First-principles data

CH3C(C)C(CH2)(CH3)O adsorbed on Ru(0001); rev-vdW-DF2; shortest bond from adsorbate C to surface Ru: 1.98 Å; shortest bond from adsorbate O to surface Ru: 2.07 Å; longest C-C bond length within the adsorbate: 1.55 Å; C-O bond length within the adsorbate: 1.50 Å